Calculated properties

- Sr2AlBiO6 [Fm-3m]: SevenNet-l3i5 (machine-learned potential) energy of formation -2.23 eV per atom
- tetragonal La2ScAlO6 [P4/mbm]: GGA-PBEsol energy of formation -3.51 eV per atom
- orthorhombic MnB4O7 (manganese tetraborate) [Pmn21]: PBE+U energy of formation -2.67 eV per atom
- tetragonal ScLuAl2O6 [I-42m]: GGA-PBEsol energy of formation -3.21 eV per atom